Computed values

optB88-vdW//rev-vdW-DF2 predicts that the reaction Ru(CH3)Cp(CO)2* → Ru(CH3)Cp(CO)* + CO* on Ru(0001) precovered with 1.9 (Cp) per nm² (1.59 nm² cell) (remark: the same calculation in rev-vdW-DF2 missed its lab check on clean surfaces' barriers; the clean surface's value is doubtful) has a ΔETS relative to the clean surface (gas-phase reference for both) of 0.02 eV.